DFT results

compound  space group  case  measured  theory  remark  result
ordered Sc0.5Al0.5N (010) surface  Cm  15.2 Å film  -  DFT-PBE  -  E_vac − E_CBM 1.94 eV
ordered W0.25Mo0.75SSe  Cm  neutral Va(S) (site 3 of 4), 24-atom cell, from the pure elements  -  PBE+D3(BJ)  -  E_f 3.44 eV
cubic ZrOS  -  -  -  DFT (LDA)  -  E_f -2.83 eV atom⁻¹
LaYScAlO6  R3  Sr substituting for La, 1 in 4  -  DFT-PBEsol  doubtful: it includes the strain energy of another functional's geometry  substitutional energy 3.41 eV
LaFePtSi2  I-4m2  -  -  DFT-PBEsol  -  electronic DOS in a window of about ±0.2 eV centered on the Fermi energy 0.575 states/eV per atom
NiAs-type NiSe (10-10) surface  -  9.5 Å film  -  DFT-PBEsol  -  WF 5.08 eV
ordered Sn0.75Ge0.25F2  C2  -  -  DFT-PBE  -  cell volume per atom 19.7 Å³/atom
Hf4AlN3  P6_3/mmc  neutral Hf(Al), 48-atom cell  -  DFT-PBE  -  electronic DOS in a window of about ±0.4 eV centered on the Fermi energy 0.295 states/eV per atom
alpha-cristobalite-like CO2 (001) surface  -  12.7 Å film  -  DFT (LDA)  -  IP 9.44 eV
HfNiSi2  Pmn21  Pd substituting for Ni, 25% Pd  -  DFT-PBEsol  -  electronic DOS in a window of about ±0.4 eV centered on the Fermi energy 0.311 states/eV per atom
Y3InN4  Pmmm  -  -  PET-OMAD-S (machine-learned potential)  -  cell volume per atom 13.9 Å³/atom
zinc blende InP (110) surface  -  12.6 Å film  surface energy = 0.86 J/m² ((110) face, fracture surface energy)  PBEsol+D3(BJ)  doubtful: it includes the strain energy of another functional's geometry  surface energy per unit area 0.91 J/m2
SrZn13  Fm-3c  neutral Va(Zn) (12-fold site), 28-atom cell  -  PW91  -  electronic DOS in a window of about ±0.4 eV centered on the Fermi energy 0.196 states/eV per atom
AgIn (100) surface  C2/m  12.2 Å film  -  DFT (LDA)  doubtful  electronic DOS in a window of about ±0.2 eV centered on the Fermi energy 0.324 states/eV per atom
rock salt SnAs (110) surface  Fm-3m  12.1 Å film  -  DFT-PBEsol  -  average distance from each atom to its closest neighbor 2.750 Å; geometric slab thickness excluding atomic radii 10.08 Å; minimum nearest-neighbour distance 2.731 Å
fcc Cu (001) surface  -  7.1 Å film  Cu (Fm-3m): mean surface energy = 1.78 J/m²  DFT-PBEsol  -  surface energy per unit area 1.79 J/m2
ordered InP0.5Sb0.5  Pmm2  -  -  vdW-DF-cx  -  calculated E_LUMO − E_HOMO 0.000 eV
CuSn3O4  P4mm  -  -  rev-vdW-DF2  -  unit-cell parameter a 3.847 Å; lattice constant c 9.012 Å
ordered Mg0.5Zn0.5O (010) surface  Pmc2_1  5.6 Å film  -  DFT-PBEsol  -  average distance from each atom to its closest neighbor 1.894 Å; geometric slab thickness excluding atomic radii 3.749 Å; minimum nearest-neighbour distance 1.889 Å
Zn3CdTe4  P-43m  -  -  optB88-vdW  doubtful: it includes the strain energy of another functional's geometry  E_f -0.53 eV atom⁻¹
Pt2GeSi  P21  (001) surface, 5.4 Å film  -  DFT-PBEsol  -  average distance from each atom to its closest neighbor 2.369 Å; geometric slab thickness excluding atomic radii 3.123 Å; minimum nearest-neighbour distance 2.360 Å
Al5InP5As  R3  -  -  DFT-PBE  -  cell volume per atom 22.1 Å³/atom
wurtzite SiC (10-10) surface  -  5.3 Å film, hydrogen-capped  -  DFT-r2SCAN  -  IP 5.25 eV
ordered Zr0.5Ti0.5O2  I-4m2  Ta(Ti), under -1% of biaxial strain in the (001) plane, 1 in 5  -  PET-OMat-S+D3(BJ) (machine-learned potential)  -  substitutional energy 0.55 eV